DFT results

r²SCAN+rVV10 gives Ir_3 cluster on hydroxylated α-Al2O3(0001) with 15.3 bridging OH groups per nm² (energetically best mounded or standing shape) a shortest Ir-Ir bond length in the cluster of 2.32 angstrom, a shortest adsorbate–H(surface) distance of 2.16 angstrom, a Bader charge transfer from the cluster to the support (positive when the cluster loses electrons) of -0.07 e, a cluster net spin magnetic moment from Hirshfeld analysis of 4.9 μB and an E_adh, frozen free-cluster reference (positive = bound) of 3.02 eV.
r²SCAN+rVV10 predicts that a 3-atom Ir cluster on Si(100)-(2×1), with one Cl on each dimer atom (lowest form found, including any reaction with the surface) (remark: may include a change of the surface itself; an atom lies within the surface; it reacts with the surface, and a lower structure may well be missing) has a shortest Ir-Ir bond length in the cluster of 2.58 angstrom, a shortest adsorbate–Si(surface) distance of 2.18 angstrom, a cluster net spin magnetic moment from Hirshfeld analysis of 0.6 μB and an E_adh, frozen free-cluster reference (positive = bound) of 12.80 eV.
r²SCAN+rVV10 gives Ir_4 on β-Si3N4(10-10) (4.5 NH2 nm⁻² and 4.5 NH nm⁻²) (energetically best mounded or standing shape) (remark: may include a change of the surface itself; an atom lies within the surface) a shortest Ir-Ir bond length in the cluster of 2.42 angstrom, a shortest adsorbate–N(surface) distance of 2.12 angstrom, a Bader charge transfer from the cluster to the support (positive when the cluster loses electrons) of -0.56 e, a cluster net spin magnetic moment from Hirshfeld analysis of 0.0 μB and an E_adh, frozen free-cluster reference (positive = bound) of 5.88 eV.
r²SCAN+rVV10 predicts that an adsorbed Ir4 cluster on otherwise adsorbate-free wurtzite ZnO(10-10) (energetically best mounded or standing shape) has a shortest Ir-Ir bond length in the cluster of 2.36 angstrom, a shortest adsorbate–O(surface) distance of 2.09 angstrom, a Bader charge transfer from the cluster to the support (positive when the cluster loses electrons) of 0.13 e, a cluster net spin magnetic moment from Hirshfeld analysis of 1.9 μB and an E_adh, frozen free-cluster reference (positive = bound) of 6.76 eV.
r²SCAN+rVV10 gives a 3-atom Ir cluster on bare TiN(100) (lowest heaped or upright form) a shortest Ir-Ir bond length in the cluster of 2.38 angstrom, a shortest adsorbate–N(surface) distance of 1.96 angstrom, a Bader charge transfer from the cluster to the support (positive when the cluster loses electrons) of -1.30 e, a cluster net spin magnetic moment from Hirshfeld analysis of 0.0 μB and an E_adh, frozen free-cluster reference (positive = bound) of 8.77 eV.
r²SCAN+rVV10 predicts that Ir_5 cluster on the clean m-HfO2(-111) surface (energetically best mounded or standing shape) has a shortest Ir-Ir bond length in the cluster of 2.45 angstrom, a shortest adsorbate–O(surface) distance of 2.01 angstrom, a Bader charge transfer from the cluster to the support (positive when the cluster loses electrons) of -0.06 e, a cluster net spin magnetic moment from Hirshfeld analysis of 2.7 μB and an E_adh, frozen free-cluster reference (positive = bound) of 8.13 eV.
r²SCAN+rVV10 predicts that iridium cluster (n = 5) on a bare TiC(100) substrate (energetically best mounded or standing shape) has a shortest Ir-Ir bond length in the cluster of 2.54 angstrom, a shortest adsorbate–C(surface) distance of 1.92 angstrom, a Bader charge transfer from the cluster to the support (positive when the cluster loses electrons) of -1.03 e, a cluster net spin magnetic moment from Hirshfeld analysis of 2.6 μB and an E_adh, frozen free-cluster reference (positive = bound) of 13.38 eV.
r²SCAN+rVV10 predicts that a cluster of 2 iridium atoms on a (100)-oriented Si0.5Ge0.5 substrate whose (2×1) surface is passivated with one H per dimer atom (energetically lowest form found, including reactive binding to the surface) (remark: it reacts with the surface, and a lower structure may well be missing) has a shortest Ir-Ir bond length in the cluster of 2.99 angstrom, a shortest adsorbate–H(surface) distance of 1.61 angstrom, a Bader charge transfer from the cluster to the support (positive when the cluster loses electrons) of -2.68 e, a cluster net spin magnetic moment from Hirshfeld analysis of 0.0 μB and an E_adh, frozen free-cluster reference (positive = bound) of 10.66 eV.
r²SCAN+rVV10 gives a 2-atom Ir cluster on α-cristobalite SiO2(101) with 4.9 Si-CH3 per nm² (lowest heaped or upright form) a shortest Ir-Ir bond length in the cluster of 2.21 angstrom, a shortest adsorbate–O(surface) distance of 2.23 angstrom, a Bader charge transfer from the cluster to the support (positive when the cluster loses electrons) of -0.03 e, a cluster net spin magnetic moment from Hirshfeld analysis of 3.9 μB and an E_adh, frozen free-cluster reference (positive = bound) of 1.15 eV.
r²SCAN+rVV10 gives a supported Ir_5 cluster on bare α-MoO3(010) (energetically best arrangement flat on the substrate) (remark: the flat form isn't level) a shortest Ir-Ir bond length in the cluster of 2.35 angstrom, a shortest adsorbate–O(surface) distance of 1.91 angstrom, a Bader charge transfer from the cluster to the support (positive when the cluster loses electrons) of 1.93 e, a cluster net spin magnetic moment from Hirshfeld analysis of 1.6 μB and an E_adh, frozen free-cluster reference (positive = bound) of 8.03 eV.
PBEsol predicts that iridium cluster (n = 6) on a bare RuO2(110) substrate (energetically best mounded or standing shape) (remark: the slab's magnetism may be an artefact) has a shortest Ir-Ir bond length in the cluster of 2.36 angstrom, a shortest adsorbate–O(surface) distance of 1.93 angstrom, a Bader charge transfer from the cluster to the support (positive when the cluster loses electrons) of 1.50 e, a cluster net spin magnetic moment from Hirshfeld analysis of 0.6 μB and an E_adh, frozen free-cluster reference (positive = bound) of 10.85 eV.
r²SCAN+rVV10 gives Ir_4 cluster supported on a WSe2 monolayer (energetically best arrangement flat on the substrate) a shortest Ir-Ir bond length in the cluster of 2.43 angstrom, a shortest adsorbate–Se(surface) distance of 2.30 angstrom, a Bader charge transfer from the cluster to the support (positive when the cluster loses electrons) of -0.12 e, a cluster net spin magnetic moment from Hirshfeld analysis of 3.6 μB and an E_adh, frozen free-cluster reference (positive = bound) of 3.20 eV.
r²SCAN+rVV10 gives iridium cluster (n = 3) on a bare ZrN(100) substrate (energetically best mounded or standing shape) (remark: the program warned about an electronic state) a shortest Ir-Ir bond length in the cluster of 2.39 angstrom, a shortest adsorbate–N(surface) distance of 2.01 angstrom, a Bader charge transfer from the cluster to the support (positive when the cluster loses electrons) of -1.86 e, a cluster net spin magnetic moment from Hirshfeld analysis of 0.0 μB and an E_adh, frozen free-cluster reference (positive = bound) of 10.98 eV.
RPBE predicts that cluster of 4 Ir atoms on Co(0001) (energetically best mounded or standing shape) has a shortest Ir-Ir bond length in the cluster of 2.48 angstrom, a shortest adsorbate–Co(surface) distance of 2.38 angstrom, a Bader charge transfer from the cluster to the support (positive when the cluster loses electrons) of -0.92 e, a cluster net spin magnetic moment from Hirshfeld analysis of 2.5 μB and an E_adh, frozen free-cluster reference (positive = bound) of 9.81 eV.
r²SCAN+rVV10 predicts that the Ir_3 cluster on a 1T-HfS2 monolayer (energetically lowest form found, including reactive binding to the surface) (remark: it reacts with the surface, and a lower structure may well be missing) has a shortest Ir-Ir bond length in the cluster of 2.65 angstrom, a shortest adsorbate–S(surface) distance of 2.28 angstrom, a Bader charge transfer from the cluster to the support (positive when the cluster loses electrons) of -0.53 e, a cluster net spin magnetic moment from Hirshfeld analysis of 0.3 μB and an E_adh, frozen free-cluster reference (positive = bound) of 11.57 eV.
r²SCAN+rVV10 predicts that cluster of 5 Ir atoms on Pt(111) (energetically best mounded or standing shape) (remark: the program warned about an electronic state) has a shortest Ir-Ir bond length in the cluster of 2.46 angstrom, a shortest adsorbate–Pt(surface) distance of 2.55 angstrom, a Bader charge transfer from the cluster to the support (positive when the cluster loses electrons) of 0.50 e, a cluster net spin magnetic moment from Hirshfeld analysis of 1.3 μB and an E_adh, frozen free-cluster reference (positive = bound) of 12.34 eV.
r²SCAN+rVV10 predicts that iridium cluster (n = 5) on a bare TaC(100) substrate (energetically best arrangement flat on the substrate) has a shortest Ir-Ir bond length in the cluster of 2.69 angstrom, a shortest adsorbate–C(surface) distance of 1.88 angstrom, a Bader charge transfer from the cluster to the support (positive when the cluster loses electrons) of -2.47 e, a cluster net spin magnetic moment from Hirshfeld analysis of 0.0 μB and an E_adh, frozen free-cluster reference (positive = bound) of 22.29 eV.
r²SCAN+rVV10 gives cluster of 2 Ir atoms on Cu(111) (energetically best mounded or standing shape) a shortest Ir-Ir bond length in the cluster of 2.26 angstrom, a shortest adsorbate–Cu(surface) distance of 2.35 angstrom, a Bader charge transfer from the cluster to the support (positive when the cluster loses electrons) of -0.36 e, a cluster net spin magnetic moment from Hirshfeld analysis of 2.5 μB and an E_adh, frozen free-cluster reference (positive = bound) of 3.77 eV.
r²SCAN+rVV10 predicts that homoepitaxial Ir cluster of 4 atoms on Ir(111) (energetically best arrangement flat on the substrate) has a shortest Ir-Ir bond length in the cluster of 2.56 angstrom, a shortest adsorbate–Ir(surface) distance of 2.54 angstrom, a Bader charge transfer from the cluster to the support (positive when the cluster loses electrons) of -0.12 e, a cluster net spin magnetic moment from Hirshfeld analysis of 3.5 μB and an E_adh, frozen free-cluster reference (positive = bound) of 12.67 eV.
r²SCAN+rVV10 gives iridium cluster (n = 3) on a bare AlN(10-10) substrate (energetically best arrangement flat on the substrate) a shortest Ir-Ir bond length in the cluster of 2.40 angstrom, a shortest adsorbate–N(surface) distance of 2.03 angstrom, a Bader charge transfer from the cluster to the support (positive when the cluster loses electrons) of -1.06 e, a cluster net spin magnetic moment from Hirshfeld analysis of 2.6 μB and an E_adh, frozen free-cluster reference (positive = bound) of 8.71 eV.
r²SCAN+rVV10 predicts that a 4-atom Ir cluster on bare rutile TiO2(110) (lowest flat-lying form) (remark: depends on the slab's thickness) has a shortest Ir-Ir bond length in the cluster of 2.34 angstrom, a shortest adsorbate–O(surface) distance of 2.14 angstrom, a Bader charge transfer from the cluster to the support (positive when the cluster loses electrons) of 0.72 e, a cluster net spin magnetic moment from Hirshfeld analysis of 0.2 μB and an E_adh, frozen free-cluster reference (positive = bound) of 5.88 eV.
r²SCAN+rVV10 gives iridium cluster (n = 2) on a bare GaN(10-10) substrate (energetically best mounded or standing shape) a shortest Ir-Ir bond length in the cluster of 2.26 angstrom, a shortest adsorbate–N(surface) distance of 2.23 angstrom, a Bader charge transfer from the cluster to the support (positive when the cluster loses electrons) of -0.06 e, a cluster net spin magnetic moment from Hirshfeld analysis of 2.0 μB and an E_adh, frozen free-cluster reference (positive = bound) of 3.57 eV.
r²SCAN+rVV10 predicts that a 2-atom Ir cluster on Mo(110) (lowest flat-lying form) has a shortest Ir-Ir bond length in the cluster of 2.77 angstrom, a shortest adsorbate–Mo(surface) distance of 2.41 angstrom, a Bader charge transfer from the cluster to the support (positive when the cluster loses electrons) of -1.60 e, a cluster net spin magnetic moment from Hirshfeld analysis of 0.0 μB and an E_adh, frozen free-cluster reference (positive = bound) of 12.31 eV.
r²SCAN+rVV10 predicts that cluster of 4 Ir atoms on Ru(0001) (energetically best arrangement flat on the substrate) has a shortest Ir-Ir bond length in the cluster of 2.54 angstrom, a shortest adsorbate–Ru(surface) distance of 2.39 angstrom, a Bader charge transfer from the cluster to the support (positive when the cluster loses electrons) of -0.98 e, a cluster net spin magnetic moment from Hirshfeld analysis of 0.0 μB and an E_adh, frozen free-cluster reference (positive = bound) of 15.73 eV.